First-principles data

We ran r2SCAN on the Ti-O pair (Ti on Ru's site and interstitial O) in Ru (space group P63/mmc) (96-site supercell, 2.74 Å apart, sharing 3 host neighbours, O beside 4 Ru) and found that its shortest O-Ru distance is 1.89 Å.